First-principles data

crystal; space group; theory; remark; result
Mg2Hg4S2TeSe3; P1; HSE06; -; "Hill shear modulus 16.78 GPa; E_Hill 45.27 GPa; mixing energy relative to MgHg2STe2 and MgHg2SSe2 in the Cm structure -1.533 meV atom⁻¹; polycrystalline Poisson's ratio ν (Hill average) 0.348; longitudinal acoustic velocity (polycrystalline average) 3.384 km s⁻¹; polycrystalline transverse sound velocity 1.632 km s⁻¹"
TaMoSiC3; Cm; PET-OMAD-S (machine-learned potential); -; "Hill shear modulus 63.12 GPa; E_Hill 172.5 GPa; polycrystalline Poisson's ratio ν (Hill average) 0.367; longitudinal acoustic velocity (polycrystalline average) 6.252 km s⁻¹; polycrystalline transverse sound velocity 2.869 km s⁻¹; Debye temperature Θ_D from the average sound velocity 416.9 K"
La3AuS6; P-1; GGA-PBEsol; -; "Hill shear modulus 17.95 GPa; E_Hill 48.75 GPa; polycrystalline Poisson's ratio ν (Hill average) 0.358; longitudinal acoustic velocity (polycrystalline average) 3.879 km s⁻¹; polycrystalline transverse sound velocity 1.824 km s⁻¹"
TaWMo2P4; P3m1; PET-OMat-S (machine-learned potential); -; "Hill shear modulus 138.3 GPa; E_Hill 340.6 GPa; single-crystal elastic constant C11 325.7 GPa; single-crystal elastic constant C12 113.6 GPa; single-crystal elastic constant C13 143.8 GPa; single-crystal elastic constant C33 497.3 GPa"
ScBi2InO6; R3; MACE-MPA-0+D3(BJ) (machine-learned potential); -; "Hill shear modulus 41.87 GPa; E_Hill 111.1 GPa; single-crystal elastic constant C11 189.5 GPa; single-crystal elastic constant C12 113.3 GPa; single-crystal elastic constant C13 61.40 GPa; single-crystal elastic constant C33 142.0 GPa"
ZrNbCAs; P-3m1; PET-OMat-S (machine-learned potential); -; "Hill shear modulus 109.6 GPa; E_Hill 273.2 GPa; single-crystal elastic constant C11 290.3 GPa; single-crystal elastic constant C12 101.1 GPa; single-crystal elastic constant C13 129.9 GPa; single-crystal elastic constant C33 318.7 GPa"
Cd2Ge2PBi3; C2; PET-OMat-S (machine-learned potential); -; "Hill shear modulus 12.63 GPa; E_Hill 34.09 GPa; highest Γ-point phonon frequency of the simulation cell 304.1 cm⁻¹; polycrystalline Poisson's ratio ν (Hill average) 0.349; longitudinal acoustic velocity (polycrystalline average) 2.883 km s⁻¹; polycrystalline transverse sound velocity 1.387 km s⁻¹"
NiAl2Ru2; P4/m; PET-OMat-S (machine-learned potential); -; "Hill shear modulus 96.42 GPa; E_Hill 247.7 GPa; single-crystal elastic constant C11 314.2 GPa; single-crystal elastic constant C12 110.4 GPa; single-crystal elastic constant C13 152.7 GPa; single-crystal elastic constant C33 263.6 GPa"
H4NCl phase III; -; GGA-PBEsol; -; "Hill shear modulus 15.20 GPa; E_Hill 38.72 GPa; single-crystal elastic constant C11 49.11 GPa; single-crystal elastic constant C12 18.20 GPa; single-crystal elastic constant C44 15.03 GPa; polycrystalline Poisson's ratio ν (Hill average) 0.274"
BaIr2PdGa4; R-3m; SevenNet-l3i5 (machine-learned potential); -; "Hill shear modulus 27.32 GPa; E_Hill 73.94 GPa; single-crystal elastic constant C11 147.7 GPa; single-crystal elastic constant C12 83.34 GPa; single-crystal elastic constant C13 52.52 GPa; single-crystal elastic constant C33 106.6 GPa"
half-Heusler HfIrAs; F-43m; PET-OMat-S+D3(BJ) (machine-learned potential); -; "Hill shear modulus 51.91 GPa; E_Hill 139.9 GPa; single-crystal elastic constant C11 205.7 GPa; single-crystal elastic constant C12 127.6 GPa; single-crystal elastic constant C44 62.79 GPa; polycrystalline Poisson's ratio ν (Hill average) 0.348"
Na2LiBa3SbBi2; Amm2; r²SCAN; -; "Hill shear modulus 17.86 GPa; E_Hill 43.87 GPa; highest Γ-point phonon frequency of the simulation cell 226.1 cm⁻¹; mixing energy relative to Na3Ba3SbBi2 and Li3Ba3SbBi2 in the P-62m structure -1.006 meV atom⁻¹; polycrystalline Poisson's ratio ν (Hill average) 0.229; longitudinal acoustic velocity (polycrystalline average) 3.131 km s⁻¹"
Au3Te6BrCl2; P1; r2SCAN+D3(BJ); -; "Hill shear modulus 12.40 GPa; E_Hill 33.42 GPa; highest Γ-point phonon frequency of the simulation cell 176.0 cm⁻¹; mixing energy relative to AuTe2Cl and AuTe2Br in the Cm structure 1.838 meV atom⁻¹; polycrystalline Poisson's ratio ν (Hill average) 0.348; longitudinal acoustic velocity (polycrystalline average) 2.708 km s⁻¹"
KLi2AcBi2; P-3m1; PET-OMat-S (machine-learned potential); -; "Hill shear modulus 16.78 GPa; E_Hill 39.13 GPa; single-crystal elastic constant C11 56.05 GPa; single-crystal elastic constant C12 5.37 GPa; single-crystal elastic constant C13 10.16 GPa; single-crystal elastic constant C33 23.46 GPa"
Mg4Hf4Sb3As; Amm2; PET-OMat-S (machine-learned potential); -; "Hill shear modulus 30.93 GPa; E_Hill 80.36 GPa; highest Γ-point phonon frequency of the simulation cell 260.0 cm⁻¹; mixing energy relative to MgHfSb and MgHfAs in the I4/mmm structure 13.59 meV atom⁻¹; polycrystalline Poisson's ratio ν (Hill average) 0.299; longitudinal acoustic velocity (polycrystalline average) 3.750 km s⁻¹"
Li2TlAsS4; I-42m; r²SCAN; -; "Hill shear modulus 14.27 GPa; E_Hill 37.09 GPa; single-crystal elastic constant C11 58.15 GPa; single-crystal elastic constant C12 30.53 GPa; single-crystal elastic constant C13 19.97 GPa; single-crystal elastic constant C33 34.77 GPa"
AuCuSi; F-43m; SevenNet-0 (machine-learned potential); -; "Hill shear modulus 10.56 GPa; E_Hill 30.66 GPa; single-crystal elastic constant C11 108.5 GPa; single-crystal elastic constant C12 102.8 GPa; single-crystal elastic constant C44 23.31 GPa; polycrystalline Poisson's ratio ν (Hill average) 0.451"
Fe2Pt5Ni3; P4/mmm; PET-OMat-S (machine-learned potential); -; "Hill shear modulus 84.34 GPa; E_Hill 214.7 GPa; single-crystal elastic constant C11 302.8 GPa; single-crystal elastic constant C12 59.09 GPa; single-crystal elastic constant C13 117.3 GPa; single-crystal elastic constant C33 225.6 GPa"
ZrTa2Al4; I4/mmm; PET-OMat-S (machine-learned potential); -; "Hill shear modulus 80.34 GPa; E_Hill 199.4 GPa; single-crystal elastic constant C11 227.9 GPa; single-crystal elastic constant C12 79.98 GPa; single-crystal elastic constant C13 85.60 GPa; single-crystal elastic constant C33 197.4 GPa"
SrNi2F6; P-31m; GGA-PBEsol; -; "Hill shear modulus 27.11 GPa; E_Hill 72.85 GPa; single-crystal elastic constant C11 116.2 GPa; single-crystal elastic constant C12 66.69 GPa; single-crystal elastic constant C13 61.84 GPa; single-crystal elastic constant C33 92.93 GPa"
Ti6Ga2O; Fm-3m; MACE-MPA-0 (machine-learned potential); -; "Hill shear modulus 46.27 GPa; E_Hill 126.1 GPa; single-crystal elastic constant C11 170.2 GPa; single-crystal elastic constant C12 143.7 GPa; single-crystal elastic constant C44 99.41 GPa; polycrystalline Poisson's ratio ν (Hill average) 0.362"
GdNiGa; P-62m; SevenNet-0 (machine-learned potential); -; "Hill shear modulus 19.95 GPa; E_Hill 55.84 GPa; single-crystal elastic constant C11 109.9 GPa; single-crystal elastic constant C12 73.28 GPa; single-crystal elastic constant C13 88.71 GPa; single-crystal elastic constant C33 119.0 GPa"
aluminum(II) oxide (AlO); Immm; GGA-PBEsol; -; "Hill shear modulus 58.74 GPa; E_Hill 147.9 GPa; polycrystalline Poisson's ratio ν (Hill average) 0.259; longitudinal acoustic velocity (polycrystalline average) 7.969 km s⁻¹; polycrystalline transverse sound velocity 4.543 km s⁻¹; Debye temperature Θ_D from the average sound velocity 647.1 K"
Be2CuGaSe4; I-42m; PET-OMAD-S (machine-learned potential); -; "Hill shear modulus 39.05 GPa; E_Hill 99.22 GPa; single-crystal elastic constant C11 106.0 GPa; single-crystal elastic constant C12 53.34 GPa; single-crystal elastic constant C13 55.60 GPa; single-crystal elastic constant C33 107.5 GPa"
W4Rh5Zn; P4/mmm; PET-MAD-S 1.6 (machine-learned potential); -; "Hill shear modulus 109.2 GPa; E_Hill 285.6 GPa; single-crystal elastic constant C11 485.0 GPa; single-crystal elastic constant C12 91.81 GPa; single-crystal elastic constant C13 186.4 GPa; single-crystal elastic constant C33 337.4 GPa"
ferrous selenate (FeSeO4); Pmn21; SevenNet-l3i5 (machine-learned potential); not the ground state; "Hill shear modulus 28.16 GPa; E_Hill 74.04 GPa; polycrystalline Poisson's ratio ν (Hill average) 0.315; longitudinal acoustic velocity (polycrystalline average) 4.917 km s⁻¹; polycrystalline transverse sound velocity 2.556 km s⁻¹; Debye temperature Θ_D from the average sound velocity 364.4 K"
VNiGa; P63/mmc; MACE-MPA-0 (machine-learned potential); -; "Hill shear modulus 63.36 GPa; E_Hill 166.4 GPa; single-crystal elastic constant C11 262.0 GPa; single-crystal elastic constant C12 115.0 GPa; single-crystal elastic constant C13 86.03 GPa; single-crystal elastic constant C33 243.2 GPa"
Ba8AuIn2; C2/m; PET-MAD-S 1.6 (machine-learned potential); -; "Hill shear modulus 9.13 GPa; E_Hill 23.33 GPa; polycrystalline Poisson's ratio ν (Hill average) 0.278; longitudinal acoustic velocity (polycrystalline average) 2.376 km s⁻¹; polycrystalline transverse sound velocity 1.318 km s⁻¹; Debye temperature Θ_D from the average sound velocity 124.0 K"
ordered CdS0.2Se0.8; I-4; PET-OMAD-S (machine-learned potential); -; "Hill shear modulus 14.47 GPa; E_Hill 39.79 GPa; single-crystal elastic constant C11 68.81 GPa; single-crystal elastic constant C12 42.74 GPa; single-crystal elastic constant C13 47.57 GPa; single-crystal elastic constant C33 63.56 GPa"
Sc2ZrN2; R-3m; PET-OMat-S (machine-learned potential); -; "Hill shear modulus 47.87 GPa; E_Hill 127.4 GPa; single-crystal elastic constant C11 276.1 GPa; single-crystal elastic constant C12 72.29 GPa; single-crystal elastic constant C13 50.84 GPa; single-crystal elastic constant C33 235.7 GPa"
MgCo2P2; Fmmm; MACE-MPA-0 (machine-learned potential); -; "Hill shear modulus 51.67 GPa; E_Hill 137.6 GPa; single-crystal elastic constant C11 217.8 GPa; single-crystal elastic constant C12 73.71 GPa; single-crystal elastic constant C13 101.1 GPa; single-crystal elastic constant C33 247.6 GPa"
CaSnSe2; P4/mmm; PET-MAD-S 1.6+D3(BJ) (machine-learned potential); -; "Hill shear modulus 30.36 GPa; E_Hill 76.90 GPa; single-crystal elastic constant C11 93.86 GPa; single-crystal elastic constant C12 50.17 GPa; single-crystal elastic constant C13 19.92 GPa; single-crystal elastic constant C33 125.9 GPa"